First-principles data

Within DD-PBE0 on HSE06 geometries, a Si-vacancy complex (Si_C–V_C) in C [Fd-3m] (charge 0, spin 1, about D3d symmetry, nucleus: C with 4 C at 1.54 to 1.56 Å, 1.54 Å from the atom with the most spin, mean of 6 alike) is found to have a ¹³C Fermi contact term a of -3.62 MHz, an axial component b of the carbon-13 hyperfine tensor (A∥ = a + 2b) of 0.47 MHz and a net unpaired spin inside the atomic Voronoi polyhedron of 0.000 electrons.

Within r2SCAN on HSE06 geometries, a F–Ga defect pair (F_C–Ga_Si) in 4H-SiC (4H polytype, charge +1, spin 1/2, on the hexagonal site of Si and the quasi-cubic site of C, about C1 symmetry, nucleus: C with 4 Si at 1.85 to 1.89 Å, 1.85 Å from the atom with the most spin) (remark: this charge is never the stable one; in a test radical the isotropic part was over 25% off the all-electron value) is found to have a ¹³C Fermi contact term a of 8.66 MHz and an axial component b of the carbon-13 hyperfine tensor (A∥ = a + 2b) of 3.63 MHz.